DFT results

Formula & Space group & System & Theory & C–N bond length at the defect [Å] \\
\hline
β-Si$_{3}$N$_{4}$ & #176 & substitutional carbon on the nitrogen site, q = +1, point group C3 & PBEsol at r²SCAN's lattice & 1.651 \\